Formula	Space group	Method	Remark	Enthalpy of formation [eV atom⁻¹]
CaSn2Ge2O9	C2	LAK	doubtful: it includes the strain energy of another functional's geometry	-2.0